Within B3LYP, β-PbO$_{2}$ (-0.75% uniaxial strain along [100]) is found to have a strain energy of -0.120 meV atom⁻¹ and a uniaxial stress (+ tensile, − compressive) of -0.376 GPa.
half-Heusler TaIrGe (+1% biaxial strain in the (110) plane) was studied in SCAN+rVV10, where its strain energy equals 4.079 meV atom⁻¹ and its average in-plane stress (tensile positive) equals 3.754 GPa.
Within r2SCAN+D3(BJ)-ATM, In$_{6}$NP$_{2}$As$_{3}$ (No. 156) (+2% biaxial strain in the (0001) plane, other dimensions held) is found to have a strain energy of 9.511 meV atom⁻¹ and an average in-plane stress (tensile positive) of 2.912 GPa.
Within DFT-PBEsol, Fe$_{2}$Al$_{3}$Ga (No. 5) (-0.5% biaxial strain in the (001) plane) is found to have a strain energy of 0.647 meV atom⁻¹ and an average in-plane stress (tensile positive) of -1.671 GPa.
tetragonal PbTiO$_{3}$ (No. 99) (+4.5% biaxial strain in the (110) plane) was studied in SCAN+rVV10, where its strain energy equals 29.44 meV atom⁻¹ and its average in-plane stress (tensile positive) equals 8.174 GPa.
Within DFT-r2SCAN, thortveitite-type Sc$_{2}$Ge$_{2}$O$_{7}$ (+1.5% biaxial strain in the (100) plane, other dimensions held) is found to have a strain energy of 5.694 meV atom⁻¹ and an average in-plane stress (tensile positive) of 4.763 GPa.
delafossite AgInO2 (R-3m) (+1% uniaxial strain along [11-20]) was studied in MACE-MPA-0 (machine-learned potential), where its strain energy equals 0.507 meV atom⁻¹ and its uniaxial stress (+ tensile, − compressive) equals 1.038 GPa.
Within r2SCAN+D3(BJ), BiSeBr (No. 11) (+2.25% shear strain between [010] and [100]) is found to have a strain energy of 0.353 meV atom⁻¹ and a shear stress of 0.155 GPa.
Within DFT-r2SCAN, MgGa$_{2}$Se$_{3}$Te (No. 1) (+1.5% uniaxial strain along [010]) is found to have a strain energy of 0.653 meV atom⁻¹ and a uniaxial stress (+ tensile, − compressive) of 0.515 GPa.
Within DFT-PBEsol, Cd$_{4}$SnGeO$_{8}$ (No. 12) (+1.5% biaxial strain in the (010) plane) is found to have a strain energy of 3.620 meV atom⁻¹ and an average in-plane stress (tensile positive) of 2.927 GPa.
Cd2Zn3S2Se3 (Imm2) (+1.5% biaxial strain in the (001) plane, other dimensions held) was studied in Stillinger-Weber (force field), where its strain energy equals 5.007 meV atom⁻¹ and its average in-plane stress (tensile positive) equals 2.236 GPa.
Na2LiTaS4 (P-42m) (+2% uniaxial strain along [100], other dimensions held) was studied in DFT (LDA), where its strain energy equals 0.837 meV atom⁻¹ and its uniaxial stress (+ tensile, − compressive) equals 0.533 GPa.
Mo$_{6}$B$_{3}$C (No. 38) (-1.5% biaxial strain in the (001) plane) was studied in SevenNet-0 (machine-learned potential), where its strain energy equals 6.134 meV atom⁻¹ and its average in-plane stress (tensile positive) equals -5.854 GPa.
Within DFT-PBEsol, SrMg$_{2}$Bi$_{2}$ (No. 139) (-2% biaxial strain in the (001) plane) is found to have a strain energy of 5.019 meV atom⁻¹ and an average in-plane stress (tensile positive) of -1.458 GPa.
Within PET-MAD-S 1.6 (machine-learned potential), Pb$_{4}$Se$_{2}$STe (No. 8) (+2% uniaxial strain along [001], other dimensions held) is found to have a strain energy of 2.666 meV atom⁻¹ and a uniaxial stress (+ tensile, − compressive) of 1.185 GPa.
Within DFT-PBEsol, MgCN$_{2}$ (No. 166) (-3% uniaxial strain along [11-20], other dimensions held) is found to have a strain energy of 5.138 meV atom⁻¹ and a uniaxial stress (+ tensile, − compressive) of -4.958 GPa.
Within GFN1-xTB (tight binding), In$_{5}$PAs$_{4}$ (No. 119) (+1.2% biaxial strain in the (001) plane) is found to have a strain energy of 1.238 meV atom⁻¹ and an average in-plane stress (tensile positive) of 0.588 GPa.
K$_{2}$TlTaSe$_{4}$ (No. 121) (-3.6% biaxial strain in the (001) plane, other dimensions held) was studied in r2SCAN+D3(BJ)+SOC, where its strain energy equals 13.67 meV atom⁻¹ and its average in-plane stress (tensile positive) equals -2.155 GPa.
Within MS1, PbSnS$_{2}$ (No. 166) (+1.5% biaxial strain in the (0001) plane) is found to have a strain energy of 2.778 meV atom⁻¹ and an average in-plane stress (tensile positive) of 1.220 GPa.
WMo$_{2}$S$_{4}$Te$_{2}$ (No. 8) (+1% uniaxial strain along [010]) was studied in PET-OMat-S+D3(BJ) (machine-learned potential), where its strain energy equals 1.083 meV atom⁻¹ and its uniaxial stress (+ tensile, − compressive) equals 1.690 GPa.
stannite Cu$_{2}$CdSiTe$_{4}$ (-3% uniaxial strain along [100], other dimensions held) was studied in DFT-PBEsol, where its strain energy equals 6.063 meV atom⁻¹ and its uniaxial stress (+ tensile, − compressive) equals -2.410 GPa.
2H-SnS$_{2}$ (+2.25% shear strain between [0001] and [11-20]) was studied in DFT (LDA) (remark: doubtful: it relaxed to a cell whose proportions differ from the given one's by over 8%), where its strain energy equals 0.571 meV atom⁻¹ and its shear stress equals 0.356 GPa.
zinc-blende BeTe (+2.4% biaxial strain in the (110) plane) was studied in vdW-DF3-opt1, where its strain energy equals 10.02 meV atom⁻¹ and its average in-plane stress (tensile positive) equals 3.059 GPa.
Within GFN1-xTB (tight binding), SnSi$_{5}$ (No. 119) (+1.2% uniaxial strain along [110]) is found to have a strain energy of 0.777 meV atom⁻¹ and a uniaxial stress (+ tensile, − compressive) of 0.899 GPa.
Cu$_{2}$CdGeS$_{2}$Se$_{2}$ (No. 42) (-2.4% biaxial strain in the (001) plane) was studied in SCAN+rVV10, where its strain energy equals 7.398 meV atom⁻¹ and its average in-plane stress (tensile positive) equals -2.164 GPa.
3R-WS2 (R3m) (+3% shear strain between [1-100] and [11-20]) was studied in PET-OMAD-S+D3(BJ) (machine-learned potential), where its strain energy equals 4.659 meV atom⁻¹ and its shear stress equals 3.028 GPa.
Within r2SCAN+rVV10, palmierite-type Ba$_{3}$Nb$_{2}$O$_{8}$ (-3% biaxial strain in the (10-10) plane, other dimensions held) is found to have a strain energy of 22.67 meV atom⁻¹ and an average in-plane stress (tensile positive) of -7.645 GPa.
Within r2SCAN+D4, matlockite-type BaFCl (P4/nmm) (+2.4% shear strain between [001] and [110]) is found to have a strain energy of 0.900 meV atom⁻¹ and a shear stress of 0.518 GPa.
Within SevenNet-0 (machine-learned potential), SnBaF₆ (R-3m, rhombohedral) (+1% strain applied along the [11-20] axis) is found to have a strain energy of 0.239 meV atom⁻¹ and a uniaxial stress (+ tensile, − compressive) of 0.483 GPa.
Within MACE-MPA-0 (machine-learned potential), Ta$_{2}$NbAsP$_{2}$ (No. 38) (-1% uniaxial strain along [001]) is found to have a strain energy of 1.125 meV atom⁻¹ and a uniaxial stress (+ tensile, − compressive) of -2.262 GPa.
Ca$_{2}$RhPt$_{3}$ (No. 166) (+2.25% shear strain between [1-100] and [0001]) was studied in PET-OMat-S (machine-learned potential), where its strain energy equals 1.614 meV atom⁻¹ and its shear stress equals 1.242 GPa.
Within PET-OMAD-S (machine-learned potential), Ga$_{2}$Se$_{3}$ (No. 109) (-1.2% biaxial strain in the (001) plane) is found to have a strain energy of 1.710 meV atom⁻¹ and an average in-plane stress (tensile positive) of -0.839 GPa.